Task: estimate the r2SCAN+D4 result for SOCl2 in No. 14.
Answer: density 2.08 g/cm³ and energy above competing phases -45 meV/atom

Task: estimate the r²SCAN result for Ag2FeGeSe4 in I-42m.
Answer: density 5.54 g/cm³, energy above competing phases 26 meV/atom and cohesive energy 3.31 eV/atom

Task: estimate the r²SCAN result for RhMnN in No. 123.
Answer: density 8.62 g/cm³, cohesive energy 4.83 eV/atom and states at Fermi level 0.442 per eV per atom

Q: What does r2SCAN+rVV10 give for Hf2TeBr6 in No. 2?
A: The density is 5.57 g/cm³, the energy above competing phases is 31 meV/atom and the cohesive energy is 4.19 eV/atom.

Q: What does r2SCAN+rVV10 give for HoKS2 in No. 166?
A: The density is 4.43 g/cm³ and the energy above competing phases is -215 meV/atom.

Q: What does r²SCAN give for La3HfAs5 in P63/mcm?
A: The density is 7.41 g/cm³, the energy above competing phases is 40 meV/atom, the cohesive energy is 5.08 eV/atom and the states at Fermi level is 0.22 per eV per atom.

Task: estimate the GGA-PBEsol result for RaHfO3 in Pm-3m.
Answer: density 10.17 g/cm³

Task: estimate the optB86b-vdW result for GaAgTi2 in No. 139.
Answer: density 7.05 g/cm³, energy above competing phases 98 meV/atom and states at Fermi level 1.22 per eV per atom